RPA@r²SCAN run on cubic B3GaN4 in P-43m, #215 finished: BN–GaN mixing energy (F-43m endmembers as reference) = 353.4 meV atom⁻¹